Calculated properties

cubic GaMnRh2(111) surface in Fm-3m, no. 225, top layer a half-occupied layer of Rh, then Ga and, on the other side, top layer a half-occupied layer of Rh, then Mn | r²SCAN | average surface energy: 2.32 J m-2 | mean surface stress (fxx + fyy)/2 (tension positive): 2.1 N/m
SrIrO4 in Pbcm, (001) surface, ending in O over IrO and, on the other side, ending in SrO over O | r²SCAN | average surface energy: 0.95 J m-2 | mean surface stress (fxx + fyy)/2 (tension positive): -0.1 N/m
monoclinic SnAg2BaSe2S2(22-1) surface in C2, no. 5, top layer Ag, then Ba and, on the other side, top layer Se, then Sn | r2SCAN+rVV10 | average surface energy: 0.55 J m-2 | mean surface stress (fxx + fyy)/2 (tension positive): 0.4 N/m
orthorhombic Ga2NiLa(001) surface in Cmmm, no. 65, top layer Ni2Ga3, then La2Ga and, on the other side, top layer La2Ga, then Ni2Ga3 | r²SCAN | average surface energy: 1.28 J m-2 | mean surface stress (fxx + fyy)/2 (tension positive): 0.7 N/m